Computed values

TaMnPt₂ (space group Fmmm, no. 69) by r2SCAN => lattice constant a 5.553 Å, b lattice parameter 5.557 Å, cell parameter along the c axis 7.891 Å, ρ 17.08 g/cm³, ⟨dNN⟩ 2.776 Å, mean Mn–neighbor distance (12 nearest neighbors) 2.782 Å
TiNbVW (space group F4̄3m, no. 216) by r2SCAN => lattice constant a 6.335 Å, ρ 9.811 g/cm³, ⟨dNN⟩ 2.743 Å
PbCd3S4 (space group Cm), +1% biaxial strain in the (100) plane by HSE06 => lattice constant a 15.14 Å, b lattice parameter 4.301 Å, cell parameter along the c axis 7.044 Å, ρ 5.188 g/cm³, ⟨dNN⟩ 2.572 Å, shortest center-to-vertex distance in the Cd coordination polyhedron 2.517 Å
AgAlSe2 (space group P3m1), -0.5% biaxial strain in the (0001) plane by r2SCAN => lattice constant a 3.701 Å, cell parameter along the c axis 7.152 Å, ρ 5.729 g/cm³, ⟨dNN⟩ 2.543 Å, shortest center-to-vertex distance in the Ag coordination polyhedron 2.537 Å, maximum first-shell bond length around silver 2.792 Å; vs lab value: unstrained AgAlSe2 (chalcopyrite, I-42d): density 5.07 g/cm³ (X-ray)
Pb6CdSTe6 (space group R3m), -1.5% biaxial strain in the (0001) plane by HSE06 => lattice constant a 4.441 Å, cell parameter along the c axis 78.32 Å, ρ 8.018 g/cm³, ⟨dNN⟩ 3.141 Å, shortest center-to-vertex distance in the Pb coordination polyhedron 3.015 Å, maximum first-shell bond length around lead 3.241 Å
ordered Ge₀.₁₂₅Si₀.₈₇₅ (space group P4̄m2, no. 115) by r2SCAN => lattice constant a 3.866 Å, cell parameter along the c axis 10.92 Å, ρ 2.739 g/cm³, ⟨dNN⟩ 2.362 Å, shortest center-to-vertex distance in the Ge coordination polyhedron 2.389 Å, maximum first-shell bond length around germanium 2.389 Å
Ba₂PdAuP₂ (space group Amm2, no. 38) by r2SCAN => lattice constant a 9.375 Å, b lattice parameter 4.307 Å, cell parameter along the c axis 7.461 Å, ρ 7.055 g/cm³, ⟨dNN⟩ 2.776 Å, mean Au–neighbor distance (3 nearest neighbors) 2.487 Å
ordered GaSb₀.₇₅P₀.₂₅ (space group P4̄3m, no. 215), -1.5% [111] uniaxial strain by r2SCAN => lattice constant a 5.944 Å, ρ 5.340 g/cm³, ⟨dNN⟩ 2.497 Å, shortest center-to-vertex distance in the Sb coordination polyhedron 2.611 Å, maximum first-shell bond length around antimony 2.630 Å, mean lateral strain ε_lat 0.289 %
V₃P (space group Pm3̄n, no. 223) by r2SCAN => lattice constant a 4.599 Å, ρ 6.273 g/cm³, ⟨dNN⟩ 2.368 Å
Ga₂Al₂BAs₅ (space group R3m, no. 160) by r2SCAN => lattice constant a 3.900 Å, cell parameter along the c axis 47.96 Å, ρ 4.565 g/cm³, ⟨dNN⟩ 2.336 Å, shortest center-to-vertex distance in the As coordination polyhedron 2.064 Å, maximum first-shell bond length around arsenic 2.468 Å
Ta₂WN₃ (space group Amm2, no. 38) by r2SCAN => lattice constant a 2.879 Å, b lattice parameter 2.910 Å, cell parameter along the c axis 15.13 Å, ρ 15.40 g/cm³, ⟨dNN⟩ 2.209 Å
Ta₂WSiC₄ (space group P3m1, no. 156), under biaxial strain of -1.6% in the (0001) plane by r2SCAN => lattice constant a 3.199 Å, cell parameter along the c axis 11.37 Å, ρ 10.25 g/cm³, ⟨dNN⟩ 1.970 Å, shortest center-to-vertex distance in the C coordination polyhedron 1.901 Å, maximum first-shell bond length around carbon 2.164 Å
La₃LuO₆ (space group P3m1, no. 156) by r2SCAN => lattice constant a 3.854 Å, cell parameter along the c axis 12.05 Å, ρ 7.366 g/cm³, ⟨dNN⟩ 2.352 Å, shortest center-to-vertex distance in the Lu coordination polyhedron 2.150 Å, maximum first-shell bond length around lutetium 2.263 Å
SiC (space group P-6m2), at 1 GPa by r2SCAN+rVV10 => lattice constant a 3.075 Å, cell parameter along the c axis 6.632 Å, ρ 2.452 g/cm³, ⟨dNN⟩ 1.775 Å, shortest center-to-vertex distance in the Si coordination polyhedron 1.775 Å, maximum first-shell bond length around silicon 1.775 Å; vs lab value: SiC (mixed 4H and 6H, P63mc) at ambient pressure: density 3.21 g/cm³ (ceramic, sintered with 1.5 wt% C added, about 0.6 wt% O in powder)
SiO2 (space group P6322) by r2SCAN => lattice constant a 5.036 Å, cell parameter along the c axis 8.565 Å, ρ 2.121 g/cm³, ⟨dNN⟩ 1.606 Å; vs lab value: a = 5.01 Å (β-tridymite (intermediate)); SiO2 (hexagonal quartz-like): density 2.65 g/cm³
LaAuO₂ (space group R3̄m, no. 166), under 12 GPa pressure by r2SCAN => lattice constant a 3.736 Å, cell parameter along the c axis 17.53 Å, ρ 8.650 g/cm³, ⟨dNN⟩ 2.061 Å, shortest center-to-vertex distance in the La coordination polyhedron 2.361 Å, maximum first-shell bond length around lanthanum 2.361 Å